First-principles data

formula & space group & case & functional & remark & result \\
\hline
Pd$_{2}$Co$_{2}$Ni$_{2}$SiGe$_{2}$ & Pm & - & PBEsol & - & magnetic moment per atom 0.1 μB/atom \\
Zr$_{5}$Mo & P4/mmm & substitutional Mn impurity at the Zr site (next to 4 Mo and 9 Zr), 1 out of 20 & r2SCAN+rVV10 & - & density of states within about 0.4 eV of the Fermi energy 1.249 states/eV per atom; spin polarization P close to the Fermi level 1.18 %; total magnetization of the cell 1.418 Bohr magnetons; largest local spin magnetic moment μ$_{spin}$ 3.709 Bohr magnetons \\
Y$_{4}$Ag$_{4}$SeS$_{3}$Te$_{4}$ & Pm & - & r2SCAN & - & formation energy from the elements -1.3 eV atom⁻¹ \\
RuIrO$_{4}$ & I4$_{1}$md & - & PBEsol+DMFT & - & maximum dynamically screened moment of a d shell in the paramagnetic state 0.349 Bohr magnetons; largest instantaneous d-shell magnetic moment 1.498 Bohr magnetons \\
Ba$_{2}$N$_{2}$F & C2/c & - & PBEsol & - & frequency of the lowest Γ-point optical mode (negative values denote imaginary frequencies) 66.63 cm-1 \\
Y2Sc2AlN5 & C2/m & (100) surface, 9.4 Å film & r2SCAN+SOC & - & surface energy 3.0 J/m2 \\
Ag$_{3}$Cu & - & (0001)-oriented film, thickness ≈ 9 Å, Au substituted for the outermost Ag & HSE06 & doubtful: the k-mesh, or the interpolation on it, may be too coarse & density of states within about 0.2 eV of the Fermi energy 0.287 states/eV per atom \\
Cs$_{3}$AuGe$_{4}$ & Pmmn & (100) facet, slab thickness = 10.7 Å & HSE06 & - & ionization potential (IP) 2.7 eV \\
cubic perovskite BaFeO$_{3}$ & - & substitutional K impurity at the Ba site, 1 out of 8 & r2SCAN & - & unit-cell edge length a 3.919 Å; average of the 12 shortest interatomic distances from the doping site 2.779 Å; lattice volume change on a per-atom basis -1.572 % \\
VNi$_{8}$ & I4/mmm & (101) facet, slab thickness = 9.4 Å & r2SCAN & doubtful & average distance from each atom to its closest neighbor 2.411 Å; slab thickness between the outermost nuclei 8.245 Å; shortest interatomic distance 2.386 Å \\
InGa$_{2}$Te$_{3}$ & - & neutral Ga-on-Te antisite (site 6 of 6) in a sheet, 36-atom supercell & LDA & doubtful & workfunction 4.9 eV \\
ZnReF$_{6}$ & R-3 & substitutional Ag impurity at the Zn site, 1 out of 4 & DD-RSH-CAM & - & theoretical widest DOS gap near the Fermi level E$_{F}$ 4.745 eV; theoretical energy separation between the highest filled and lowest empty states 0.000 eV; total magnetization of the cell 11 Bohr magnetons; largest local spin magnetic moment μ$_{spin}$ 1.912 Bohr magnetons \\
LiCdI$_{3}$ & C2/m & freestanding sheet, 2-layer-thick film & r2SCAN+D3(BJ) & - & cleavage energy 0.2 J/m2 \\
Ca4RhAu3 & R-3m & - & r2SCAN+D3(BJ)+SOC & - & theoretical E$_{g}$ 0.0 eV \\
Ba$_{5}$V$_{5}$O$_{14}$ & P-3m1 & - & r2SCAN & doubtful: the run may have ended in a false, metastable or unconverged electronic or spin state & density of states within about 0.4 eV of the Fermi energy 0.263 states/eV per atom; spin polarization P close to the Fermi level 96.64 % \\
La$_{2}$AuAl$_{7}$ & P4mm & - & MS-PBEl & - & density of states within about 0.4 eV of the Fermi energy 0.373 states/eV per atom \\